First-principles data

formula	space group	case	functional	remark	result
AlTiLa₃S₇	P6₃	Cl dopant on a S site (site 3 of 3), 1 in every 14 substituted	hybrid DFT (HSE06)	doubtful: the cells may be in different spin or electronic states, so their differences needn't come from the stated change	density of states within about 0.4 eV of the Fermi energy 0.025 states/eV per atom
ordered Sn₀.₁₂₅Ge₀.₆₂₅Si₀.₂₅	Pmm2	neutral vacancy on the Ge sublattice (next to 3 Ge and 1 Si), 32-atom supercell, referenced to the pure elements	LAK	doubtful: it includes the strain energy of another functional's geometry	ΔEf 3.3 eV
Sc3Au2Ga4	C2/m	(001) surface, 21.9 Å film	hybrid DFT (HSE06)	doubtful: it includes the strain energy of another functional's geometry	surface energy σ 1.1 J m⁻²
In₃YLa₂Te₆(010) surface	C2/m	6.7 Å thin film	DFT (r2SCAN)	-	electron affinity 3.4 eV
Sr₂N₂Cl	C2/c	-	PET-OMat-S (machine-learned potential)	-	lowest zone-centre optic mode frequency (negative when imaginary) 72.71 cm⁻¹
Ga₃RuY	Pm-3m	In dopant on a Ga site (10-fold site), 1 in every 18 substituted	PET-OMAD-S (machine-learned potential)	-	substitution energy 0.7 eV
A15 SnV₃	-	Ag dopant on a vanadium site, 1 in every 24 substituted	DFT (PBEsol)	-	substitution energy 0.6 eV
MnSe	P63/mmc	(11-20) surface, 9.4 Å film	DFT (LDA)	not the ground state	vacuum work function 4.8 eV
HgBa₂S₃	Pnma	neutral vacancy on the S sublattice (site 3 of 3), 48-atom supercell, referenced to the pure elements	MS-B86bl	doubtful: it includes the strain energy of another functional's geometry	ΔEf 1.4 eV
AlY₃O₆	R-3	neutral vacancy on the Y sublattice, 40 atoms/cell	DFT (PBEsol)	-	calculated largest gap near EF 4.369 eV; calculated E_LUMO − E_HOMO 0.000 eV
Al₂ScLu₅N	I4mm	-	PET-OMAD-S (machine-learned potential)	-	shear modulus (VRH average) 39.63 GPa; aggregate Young's modulus Y (VRH) 100.6 GPa; ω_max(Γ) of the simulation cell 433.2 cm⁻¹; enthalpy of mixing ΔH_mix from the Fm-3m end members Sc₆Al₂N and Lu₆Al₂N 16.42 meV per atom; isotropic Poisson ratio (VRH) 0.269; longitudinal wave velocity of the polycrystalline aggregate 3.822 km s⁻¹
TaMoReSe6	-	As substituting for Se (next to 1 Mo and 2 Re) in a sheet, 1 in 18	hybrid DFT (HSE06)	-	lattice parameter a 3.309 angstrom; b-axis length 17.20 angstrom; thickness between the outermost atoms 3.383 angstrom; mean distance between the dopant and its 3 nearest neighbours 2.522 angstrom; change in the in-plane area per atom 0.267 %
MnRb₄Br₆	R-3c	neutral interstitial H atom, 44 atoms/cell	DFT (r2SCAN)	-	maximum displacement of a host atom from its unrelaxed position 0.737 angstrom
CuAg₄(100) surface	Cmcm	7.9 Å thin film	DFT (r2SCAN)	doubtful	density of states within about 0.2 eV of the Fermi energy 0.241 states/eV per atom
ZnCu₂GeTe₄	I-4	Ga dopant on a Zn site, 1 in every 4 substituted	N12	doubtful: it includes the strain energy of another functional's geometry	substitution energy 0.3 eV
ScIrCoIn	F-43m	(110) surface, 4.4 Å film	DFT (r2SCAN)	-	vacuum work function 3.7 eV
ordered PbSe₀.₈Te₀.₂(110) surface	I4/mmm	12.4 Å thin film	DFT (r2SCAN)	-	surface energy σ 0.1 J m⁻²
Ni₂TiHfSi₂	Pmn2₁	-	SevenNet-0 (machine-learned potential)	-	lowest zone-centre optic mode frequency (negative when imaginary) 91.54 cm⁻¹
Pd2SeS3	P21	-	hybrid DFT (HSE06)	doubtful: it relaxed to a cell whose proportions differ from the given one's by over 8%	calculated E_gap 1.7 eV
GaZr₂Hf₂Si	C2	-	DFT (PBEsol)	-	longitudinal wave velocity of the polycrystalline aggregate 5.048 km s⁻¹; polycrystalline shear wave velocity 2.934 km s⁻¹; Debye characteristic temperature from elastic data 363.3 K
BaAuO2	P63/mmc	(11-20) surface, 8.4 Å film	r2SCAN+D3(BJ)	-	surface energy σ 0.5 J m⁻²
Nb2WAlC2	P63mc	neutral C vacancy (next to 3 Nb and 3 W), 48-atom cell, from the pure elements	hybrid DFT (HSE06)	doubtful: it includes the strain energy of another functional's geometry	ΔEf 0.5 eV
Ti₂As	P31m	Mo dopant on a Ti site (11-fold site), 1 in every 18 substituted	OFR2	doubtful: it includes the strain energy of another functional's geometry	substitution energy 1.4 eV
Mg5HfAu6	C2/m	(100) surface, 13.9 Å film	HISS	-	vacuum work function 4.2 eV
W₃Mg₄TeO₁₆	C2	-	hybrid DFT (HSE06)	-	ρ_calc 6.523 g/cm3; average distance from each atom to its closest neighbor 1.881 angstrom; lattice parameter a 9.378 angstrom; b-axis length 11.33 angstrom; cell parameter along the c axis 6.741 angstrom; conventional unit-cell parameter β 132.8 deg
SnRu₅Ti₄	P4/mmm	-	vdW-DF3-opt1	-	density of states within about 0.2 eV of the Fermi energy 0.215 states/eV per atom
zinc metasilicate ilmenite	-	Ni dopant on a Zn site, 1 in every 8 substituted	hybrid DFT (HSE06)	doubtful: it includes the strain energy of another functional's geometry	substitution energy 0.0 eV
Al₇Pd₂Y₃	R-3m	Si dopant on an Al site (6-fold site), Si doping level: 14.3%	r2SCAN+D3(BJ)	doubtful: the average over energy may be far from the value at the Fermi level itself, and can even change the other way	density of states within about 0.4 eV of the Fermi energy 0.400 states/eV per atom
ScZnCrO4	Imma	-	DFT (r2SCAN)	-	lattice parameter a 5.929 angstrom; b-axis length 6.127 angstrom; cell parameter along the c axis 8.501 angstrom
3R-calcium digermanide(11-20) surface	-	5.9 Å thin film	DFT (r2SCAN)	-	density of states within about 0.2 eV of the Fermi energy 0.783 states/eV per atom
Al₂GeSe(110) surface	I-42d	6.1 Å thin film	DFT (PBEsol)	-	calculated E_gap 0.0 eV
CdZn3STe3	Pmm2	Bi substituting for Te (next to 2 Cd and 2 Zn), 1 in 12	DFT (PBEsol)	doubtful: the moment doesn't fit the electron count, so bands are partly filled on this k-mesh	total magnetization of the cell 0.555 Bohr magnetons; maximum site-projected spin moment 0.111 Bohr magnetons